Calculated properties

r2SCAN gives MgCdSSe (Cm, #8) a lattice parameter along the a axis of 15.38 Å, a b of 4.188 Å and a unit cell dimension c of 7.231 Å. r2SCAN predicts that Cd substituting for Zn in W2Ir3Zn (P4/mmm) (1 in 4) has a lattice parameter along the a axis of 2.801 Å, a unit cell dimension c of 11.28 Å, a doped-site bond distance d_avg, averaged over the 12 nearest neighbours of 2.769 Å and a relative change in mean atomic volume of 1.892 %.